We ran r²SCAN on the (110) surface of MgCd2S3 (Cmc21) (ending in MgCdS2 over Cd2S2, from the bulk band edges) and found that its E_vac − E_CBM is 4.08 eV. We ran r²SCAN on the (010) surface of RbEr2Cu3S5 (Cmcm) (ending in RbS2 over 2 Cu) (remark: 4f levels left out) and found that its calculated surface gap is 1.50 eV. We ran r²SCAN with HSE06 band edges on a vacant S site (Va_S) in perovskite CaHfS₃ (Wyckoff position 4c at (0.47, 0.25, 0.62)) (remark: further charges may be stable) and found that its number of unpaired electrons in the +2 charge state is 0.00 and its number of unpaired electrons in the +1 charge state is 1. We ran r²SCAN with HSE06 band edges on a Eu-for-La substitution (Eu_La) in BLaO₅Si (P3₁) and found that its FWHM at 300 K of the luminescence from electron capture by a centre of charge 0 is 0.61 eV.